Calculated properties

Within r2SCAN on r2SCAN+rVV10 geometries, a surface Ta atom (bonded to 5 N, and to O of the adsorbate; 0.5 Å below the adsorbate-free surface's top heavy atom; one of 4 alike) beside intact adsorbed Ti(OiPr)4 on clean, distorted cubic TaN(100) surface (at a coverage of 0.65/nm²) (remark: the thin slab distorts; the surface is metastable, as it has a lower form) is found to have a ground-state QTAIM charge of Ta of 1.92 e, a Bader charge of Ta with the core hole (hole charge included) of 1.45 e and a max–min spread in initial-state Ta 4f7/2 chemical shifts among like atoms of 0.33 eV.

the gas-phase protolysis Ti(N(CH3)2)3Cp + N2H4 → Ti(N(CH3)2)3(NH2NH) + CpH was studied in ωB97X-D3(BJ), where its new Ti–N bond length in the first product equals 1.92 Å, its Mayer bond order between the newly bonded Ti and N atoms in the first product equals 1.14, its Hirshfeld charge of Ti in the first product equals 0.48 e, its distance between the newly bonded H and C atoms in the second product equals 1.11 Å and its H-C Mayer BO (bond formed, product 2) equals 0.92.

Within r2SCAN, interstitial Pd in a-SiN:H with 20 at.% H (for q = +2, averaged over cells with only the lowest-energy site of each counted) (remark: the glass is a bond-switching model; the guest binds to a flaw of the glass in some cells) is found to have a net Bader charge of Pd of 0.21 e and a net spin magnetization of 0.0 Bohr magnetons.

an O vacancy near the interface of amorphous Al2O3 on amorphous SiO2 (0.9 Å into the amorphous SiO2 from interface 1, total charge 0, reaction: Si-Si + a free H atom → Si• + H-Si, or a bridge of H) was studied in LC-ωPBE (remark: one path at one site in one model; the reactants have a lower arrangement; not checked against measurements), where its E_TS − E_IS equals 0.11 eV and its energy difference between final and initial states, E_f − E_i equals -0.22 eV.